1. Mg2ZnO3 in P-3m1, neutral Mg vacancy (site 1 of 3), 48-atom cell: DFT (r2SCAN) average nearest-neighbor outward relaxation at the defect site 0.113 Å, largest displacement of a host atom 0.113 Å
2. Ge3Si3N8 in R3, neutral v_Si defect, cell size N_atoms = 28: DFT-PBEsol average nearest-neighbor outward relaxation at the defect site 0.149 Å, largest displacement of a host atom 0.278 Å